With SevenNet-l3i5+D3(BJ) (machine-learned potential), we obtain for a (001)-oriented surface of B-Ta<sub>2</sub>O<sub>5</sub> (8.1 Å thick film) a surface energy per unit area of 1.68 J m⁻².
Calculations on the (100) surface of Ni2CuIn (I-4m2) (3.7 Å film) with PBEsol yield a surface energy per unit area of 1.57 J m⁻².
With r2SCAN, we obtain for the (010) surface of BaRu2Ge2 (Fddd) (10.5 Å film) a surface energy per unit area of 1.56 J m⁻².
Calculations on a (0001)-oriented surface of Co (#191) (8.8 Å thick film) with LDA yield a surface energy per unit area of 3.39 J m⁻². In experiments on Co (Fm-3m), the mean surface energy is 2.282 J/m² (high temperature, near melting point).
Calculations on a (110)-oriented surface of CrPd<sub>4</sub> intermetallic (#87) (4.3 Å thick film) with PBEsol (remark: not the ground state) yield a surface energy per unit area of 2.09 J m⁻².
With PBEsol, we obtain for a (100)-oriented surface of Mg<sub>3</sub>La<sub>2</sub>Pd<sub>2</sub> intermetallic (#12) (14.4 Å thick film) a surface energy per unit area of 1.10 J m⁻².
With TM, we obtain for a (100)-oriented surface of ThAsS (#129) (7.9 Å thick film) (remark: doubtful: it includes the strain energy of another functional's geometry) a surface energy per unit area of 1.09 J m⁻².
Calculations on a (101)-oriented surface of Ti<sub>4</sub>NiZn intermetallic (#123) (11.4 Å thick film) with HSE06 (remark: doubtful: it includes the strain energy of another functional's geometry) yield a surface energy per unit area of 2.26 J m⁻².